Computed values

[HSE06] Li4 O5 Se1 [C2/c, No. 15], substitutional S on the Se site (SSe), sublattice concentration 1/4: calculated widest gap near the Fermi level = 4.627 eV, calculated gap between filled and empty levels = 4.627 eV
[HSE06] Al3 Au1 Zr2 [R3̄m, No. 166], neutral Al on the Au site (AlAu), relative to the pure elements, supercell of 48 atoms (remark: doubtful: it includes the strain energy of another functional's geometry): defect formation energy = 0.26 eV
[GFN1-xTB (tight binding)] Ge5 Si8 Sn1 [R3m, No. 160], neutral Sn on the Ge site (SnGe) (site 1 of 5), simulation box of 42 atoms: density of states within about 0.4 eV of the Fermi level = 0.105 states/eV per atom
[TM] Ag3 F2 Se1(010) surface [Immm, No. 71], film thickness 10.3 Å: density of states within about 0.2 eV of the Fermi level = 0.261 states/eV per atom